## amorphous In-Ga-O with In:Ga = 1:1, O atom (neighbours Ga at 1.87 Å (which has 4 O), Ga at 1.89 Å (5 O), In at 2.02 Å (5 O)), quenched sample no. 3, free of defects
DFT-r2SCAN results
remark: not checked against measurements; a learned potential made the glass
initial-state O 1s binding-energy shift (relative to its element's mean in the defect-free film): -0.08 eV

## H-transfer step from adsorbed CoHCl to the Co(0001) surface, CoHCl* → CoCl* + H*
harmonic transition-state theory on rev-vdW-DF2 results
remark: this method missed its lab check on barriers
log10 of the forward rate constant in s⁻¹ (200 °C): 11.4
log10 of the forward rate constant in s⁻¹ (300 °C): 11.7
log10 of the forward rate constant in s⁻¹ (400 °C): 11.9
log10 of the backward rate constant in s⁻¹ (300 °C, per site at unit coverages): 11.3

## a-Si₃N₄ surface bearing 4.3 NH₂ groups and 4.3 NH groups per nm², reaction [C2H3O2]* + Ru(tmm)(CO)3 → [C2H3O2]Ru(tmm)(CO)2* + CO (Ru(tmm)(CO)3 = tricarbonyl(trimethylenemethane)ruthenium) at a full inhibitor layer of acetic acid (bound by AcOH + NH2* → C2H3O2* + NH3; 4.3 per nm²), supercell area of 1.16 nm²
optB88-vdW//r2SCAN+rVV10 results
remark: not checked against measurements; an unconfirmed saddle; its edge-sharing tetrahedra may be unusually reactive; one patch of a glass that a learned potential made; the slab has a lower form
transition-state energy (relative to the separated reactants): 1.05 eV
activation barrier (from the adsorbed state): 1.87 eV

## gas-phase reaction Ga(NMe2)(OH)2 → Ga(NMe2)(OH) + OH
a collision-limit estimate on PBE0-D3(BJ) results
remark: not checked against measurements
log10 of an upper bound on the high-pressure rate constant in s⁻¹ (200 °C): -27.5
log10 of an upper bound on the high-pressure rate constant in s⁻¹ (300 °C): -19.5
log10 of an upper bound on the high-pressure rate constant in s⁻¹ (400 °C): -14.0

## gamma-TiCu
r2SCAN + SOC results
remark: not checked against measurements
product ρλ of resistivity and mean free path (constant mean free path, along a): 9.80 ×10⁻¹⁶ Ω m²
product ρλ of resistivity and mean free path (constant mean free path, along c): 16.0 ×10⁻¹⁶ Ω m²
product ρλ of resistivity and mean free path (constant mean free path, averaged over directions): 11.3 ×10⁻¹⁶ Ω m²

## hexagonal TaSi₂
DFT-r2SCAN results
remark: not checked against measurements
share of the projected density of states at the Fermi level (Ta s orbitals): 1 %
share of the projected density of states at the Fermi level (Ta p orbitals): 1 %
share of the projected density of states at the Fermi level (Ta d orbitals): 69 %
share of the projected density of states at the Fermi level (Si s orbitals): 3 %
share of the projected density of states at the Fermi level (Si p orbitals): 22 %
share of the projected density of states at the Fermi level (Si d orbitals): 4 %

## dissociation of gaseous MoO(NH₂)₂⁺ into Mo(NH₂)₂ and O⁺
ωB97M-V//ωB97X-D3(BJ) results
remark: not checked against measurements
dissociation energy at 0 K: 13.18 eV

## InGaZnO₄ in a low-density amorphous state at 5.24 g/cm³, O atom (bonded to 1 Ga and 2 Zn; 3.04 Å from the defect) at interstitial H (charge -1; as H on metal; nearest metals Zn at 1.6 Å, Zn at 1.7 Å, Ga at 3.0 Å, In at 3.1 Å and Zn at 3.1 Å)
DFT-r2SCAN results
remark: not checked against measurements; a learned potential made the glass; usually not the lowest form at this charge; includes a lasting rearrangement of the glass; without the cell's charged background, about 0.2 eV higher per unit of positive charge; with the core hole its sign may differ
initial-state O 1s binding-energy shift (relative to its element's mean in the defect-free film): -0.40 eV
initial-state O 1s binding-energy shift (relative to the same atom without the defect): -0.04 eV